Computed values

At the DSH level, C6H16O14 (No. 2) (at 8 GPa) shows a computed bandgap energy of 9.52 eV.